First-principles data

formula	space group	method	remark	excess enthalpy over a mechanical mixture of C2/m Sb2AsS2 and C2/m Sb2AsTe2 [meV per atom]
Sb4As2TeS3	Cm	r2SCAN-L	doubtful: it includes the strain energy of another functional's geometry	2.856
Sb2AsTeS	C2/m	PET-OMat-S (machine-learned potential)	doubtful: it includes the strain energy of another functional's geometry	0.851